With rev-vdW-DF2, we obtain for C11H8BrN3O (space group P-1, #2) (at 2 GPa) (remark: doubtful) a hole conductivity effective mass (directional harmonic mean) of 2.016 m₀.
Calculations on O9 Pb3 Ti2 Zr1 (space group Cmmm, #65) (at 6 GPa) with vdW-DF3-opt1 yield a hole conductivity effective mass (directional harmonic mean) of 0.449 m₀.
With r2SCAN meta-GGA, we obtain for KSrBi (space group P4/nmm) (remark: doubtful) a hole conductivity effective mass (directional harmonic mean) of 1.451 m₀.
Calculations on Sc3InGa2Al4As10 (space group C2) with r2SCAN meta-GGA yield a hole conductivity effective mass (directional harmonic mean) of 0.634 m₀.
With GLLB-SC, we obtain for Ga1 In1 P2 (space group P3m1, #156) (+3% (0001) biaxial strain, out-of-plane dimension fixed) a hole conductivity effective mass (directional harmonic mean) of 0.228 m₀.
With MGGAC, we obtain for Au1 Ba2 I1 O2 (space group R-3m, #166) (remark: doubtful) a hole conductivity effective mass (directional harmonic mean) of 4.955 m₀.
Calculations on CO2 (space group R-3c) with r²SCAN+rVV10 (remark: doubtful) yield a hole conductivity effective mass (directional harmonic mean) of 4.371 m₀.
With DFT (PBEsol), we obtain for Ca1 Cl6 Ni1 (space group R-3, #148) (remark: doubtful: two programs disagree under PBEsol) a hole conductivity effective mass (directional harmonic mean) of 5.632 m₀ and a Poisson's ratio ν_H in the Hill approximation of 0.335.
With DFT-LDA, we obtain for Ir4 S3 Sb4 Te1 (space group R3, #146) a hole conductivity effective mass (directional harmonic mean) of 0.410 m₀.
Calculations on C6H9N3S2 (space group P2_1, #4) with rVV10 (remark: doubtful) yield a hole conductivity effective mass (directional harmonic mean) of 3.095 m₀.
Calculations on Mg2Cd3S4Se (space group Imm2) (on the lattice of Mg2Zn3S4Se) with r2SCAN meta-GGA yield a hole conductivity effective mass (directional harmonic mean) of 0.510 m₀.
Calculations on Mg2SnS4 (space group Fd-3m) with mTASK yield a hole conductivity effective mass (directional harmonic mean) of 0.527 m₀.
Calculations on a 2D form of Bi1 Ge1 Sc1 Te4 (biaxial strain ε_∥ = +1%) with mTASK yield a hole conductivity effective mass (directional harmonic mean) of 0.502 m₀.
With r2SCAN meta-GGA, we obtain for Hg2 Pb1 Te4 Zn1 (space group R3m, #160) a hole conductivity effective mass (directional harmonic mean) of 0.218 m₀.
Calculations on MnTiF6 (space group P-1) (-2% biaxial strain in the (010) plane) with r2SCAN meta-GGA (remark: doubtful) yield a hole conductivity effective mass (directional harmonic mean) of 2.118 m₀.
Calculations on C1 I2 Se4 (space group Pna2_1, #33) (at 4 GPa) with vdW-DF3-opt1 yield a hole conductivity effective mass (directional harmonic mean) of 1.552 m₀.
Calculations on Ge1 Mg2 O4 (space group I4/mmm, #139) (at 16 GPa) with GLLB-SC yield a hole conductivity effective mass (directional harmonic mean) of 1.797 m₀.
With r2SCAN meta-GGA, we obtain for Fr2AsOF5 (space group I4mm) (-1.6% uniaxial strain along [110]) (remark: doubtful) a hole conductivity effective mass (directional harmonic mean) of 2.759 m₀.
With DFT (PBEsol), we obtain for Ge1 O5 Sc2 (space group C2/c, #15) (remark: doubtful) a hole conductivity effective mass (directional harmonic mean) of 2.737 m₀.
Calculations on Ga1 In1 S3 (space group Cmc2_1, #36) (-0.5% [001] uniaxial strain) with rev-vdW-DF2 yield a hole conductivity effective mass (directional harmonic mean) of 0.768 m₀, a strain energy per atom of 0.225 meV atom⁻¹ and a σ_uniaxial (tensile > 0) of -0.528 GPa.
With r2SCAN meta-GGA, we obtain for Ga2 N3 P3 Sc4 (space group P3m1, #156) a hole conductivity effective mass (directional harmonic mean) of 0.358 m₀.
Calculations on HgZn2Te3 (space group Imm2) with SG4 yield a hole conductivity effective mass (directional harmonic mean) of 0.116 m₀, an isotropic shear modulus μ (Hill approximation) of 19.43 GPa, an aggregate Young's modulus Y (VRH) of 51.27 GPa, a Poisson's ratio ν_H in the Hill approximation of 0.319 and a polycrystalline P-wave velocity of 3.327 km s⁻¹.
With SCAN, we obtain for C4H4FN3O (space group P21/c) a hole conductivity effective mass (directional harmonic mean) of 2.969 m₀.
With DFT-LDA, we obtain for C26H18N4Ni (space group Cmc2_1, #36) (at 4.5 GPa) a hole conductivity effective mass (directional harmonic mean) of 1.659 m₀.